| Formula | Space group | Case | Functional | Remark | Effective mass of electrons [mₑ] |
|---|---|---|---|---|---|
| PtS2 | P-3m1 | sheet, 4 layers | DFT (LDA) | - | 0.35 |
| MnS2 | P-1 | - | DFT (LDA) | doubtful: the gap is so narrow that the bands may be inverted | 5.22 |
| AgBiO2 | Pmc21 | - | DFT-PBEsol | - | 0.41 |
| Mg2Na2SbP | Cm | - | BLYP | - | 0.13 |
| 1T-hafnium disulfide | - | - | PBE+D3(BJ) | - | 0.56 |
| Cd4Se2STe | Pm | - | DFT (LDA) | doubtful: the gap is so narrow that the bands may be inverted | 0.04 |
| InAlScYN4 | Pmm2 | - | DFT-PBEsol | - | 0.70 |
| Al4Bi3LaO12 | Im-3m | - | DFT-r2SCAN | doubtful | 0.31 |
| Ga2SeS | - | sheet | DFT-PBE | - | 0.19 |
| Ga3InP3Sb | P1 | - | revTPSS | - | 0.08 |
| 1T-tin disulfide | - | sheet, 2 layers thick | revPBE+D3(BJ) | doubtful: differences from other cells or methods may come from unequal k-meshes, smearings or other settings | 0.40 |
| NbY3O7 | Cmcm | - | DFT-PBEsol | doubtful | 1.61 |
| CdZn2MgO4 | Pm | - | mBJ | - | 0.36 |
| InAgKCsCl6 | F-43m | - | r²SCAN+D3(BJ) | - | 0.30 |
| Cd3Zn2S3Se2 | R3m | - | r²SCAN+D3(BJ) | - | 0.14 |
| Ga4AlIn3N8 | R-3m | - | DFT-PBE | - | 0.30 |